## ordered Cd0.5Hg0.5Te0.375S0.125Se0.5 (R3m)
PET-OMAD-S (machine-learned potential) results
bulk modulus: 46 GPa

## Al3In3P3Sb2As (Pmm2)
PET-OMat-S (machine-learned potential) results
bulk modulus: 55 GPa

## CoMoTa2 (Fm-3m)
DFT-PBEsol results
bulk modulus: 235 GPa

## AlSc2YN4 (Cmmm)
PET-OMat-S (machine-learned potential) results
bulk modulus: 186 GPa

## NiRuGe2 (Pmn21)
SevenNet-l3i5 (machine-learned potential) results
bulk modulus: 161 GPa

## Pt4PdSr (P-6m2)
MACE-MPA-0 (machine-learned potential) results
bulk modulus: 148 GPa

## Si6C3Sn2Ge (Cm)
MACE-MPA-0 (machine-learned potential) results
bulk modulus: 91 GPa

## NbBaSbO6 (P312)
MACE-MPA-0 (machine-learned potential) results
bulk modulus: 79 GPa

## Ta2CSe (P-6m2)
DFT-PBE results
bulk modulus: 218 GPa

## ordered Mg0.5Zn0.5SiO3 (R3)
DFT-PBE results
bulk modulus: 184 GPa

## In4Al3GaO12 (R3)
DFT-PBE results
bulk modulus: 166 GPa

## Sc3In2GaN6 (P3m1)
DFT-PBEsol results
bulk modulus: 137 GPa

## Al6AsP3Sb2 (C2)
DFT-PBEsol results
bulk modulus: 71 GPa

## AlSb (F-43m)
DFT-PBEsol results
bulk modulus: 54 GPa
experiment: bulk modulus = 58.1 GPa

## CdPbSeTe (R3m)
DFT-PBE results
bulk modulus: 47 GPa

## Ga2InSc3N6 (Cm)
DFT (r2SCAN) results
bulk modulus: 210 GPa

## Ge3Sn3N8 (P-6)
PET-MAD-S 1.6 (machine-learned potential) results
bulk modulus: 112 GPa

## Ga2In3AlAs6 (P1)
PET-OMat-S (machine-learned potential) results
bulk modulus: 54 GPa

## ordered CdSe0.25S0.75 (P-43m)
PET-OMAD-S+D3(BJ) (machine-learned potential) results
bulk modulus: 63 GPa

## MnVP (P4/nmm)
MACE-MPA-0 (machine-learned potential) results
bulk modulus: 179 GPa

## CdCaC2O6 (P21/c)
MACE-MPA-0 (machine-learned potential) results
bulk modulus: 75 GPa

## ordered Ta0.5Nb0.5N (P-6m2)
PET-OMAD-S (machine-learned potential) results
bulk modulus: 306 GPa

## Cu (Fm-3m)
EAM (force field) results
bulk modulus: 139 GPa
experiment: bulk modulus = 140 GPa (293 K, soft)

## MgSnSiO5 (Amm2)
SevenNet-0 (machine-learned potential) results
bulk modulus: 158 GPa

## Sn2HfGeO8 (P-1)
SevenNet-l3i5 (machine-learned potential) results
bulk modulus: 190 GPa

## ZnCdSrAs2 (P3m1)
PET-OMAD-S (machine-learned potential) results
bulk modulus: 54 GPa

## ordered Mg2Si0.5Ge0.5 (P4/mmm)
DFT-PBE results
bulk modulus: 52 GPa

## In6TeSSe4 (Cm)
SevenNet-l3i5+D3(BJ) (machine-learned potential) results
bulk modulus: 26 GPa

## Mg4ZnHg3Se2Te6 (Cm)
MACE-MPA-0 (machine-learned potential) results
bulk modulus: 36 GPa

## AlGa2In3P6 (P3m1)
GFN1-xTB (tight binding) results
bulk modulus: 70 GPa

## ordered Sb2S1.5Se1.5 (Pmn21)
SevenNet-0+D3(BJ) (machine-learned potential) results
bulk modulus: 25 GPa

## Cd2ZnSb2P4 (P-42m)
DFT-PBE results
bulk modulus: 52 GPa